First-principles data

With r2SCAN meta-GGA, we obtain for Ir5CuZn6 (Cmmm) a permittivity at 633 nm (ε1) of -4.3 and a permittivity at 633 nm (ε2) of 16.